## alpha-Al2O3 (R-3c), F on O's site next to Ge on Al's site, charge -1, spin 1/2, about C1 symmetry, nucleus: O with 4 Al at 1.87 to 1.98 Å, 2.89 Å from the atom with the most spin
HSE06 hybrid DFT results
remark: this charge is never the stable one
isotropic ¹⁷O hyperfine coupling a: -66.0 MHz
axial ¹⁷O hyperfine coupling b (A∥ = a + 2b): -5.68 MHz
quadrupole coupling eQVzz/h of ¹⁷O: 2.55 MHz
field-gradient asymmetry η: 0.53
net spin on the atom (in its Voronoi cell): 0.058 electrons
net s spin on the atom (in its PAW sphere): 0.007 electrons